DFT results

With r²SCAN, we obtain for Ca₂CuCoN₂ (calcium copper cobalt nitride) in #47 a nearest-neighbour bond length d(Co–N) of 1.77 Å, a nearest-neighbour bond length d(Cu–N) of 1.85 Å and a nearest-neighbour bond length d(Ca–N) of 2.46 Å.
Calculations on BaMn(CO3)2 in R-3 with r2SCAN+U yield a nearest-neighbour bond length d(C–O) of 1.29 Å, a nearest-neighbour bond length d(Mn–O) of 2.16 Å and a nearest-neighbour bond length d(Ba–O) of 2.78 Å.
With r²SCAN, we obtain for LaAgF₄ (lanthanum silver fluoride) in #123 a nearest-neighbour bond length d(La–F) of 2.43 Å and a nearest-neighbour bond length d(Ag–F) of 2.56 Å.
With r²SCAN, we obtain for Sr7CaPt2O12 in R32 a nearest-neighbour bond length d(Pt–O) of 2.06 Å, a nearest-neighbour bond length d(Ca–O) of 2.35 Å and a nearest-neighbour bond length d(Sr–O) of 2.44 Å.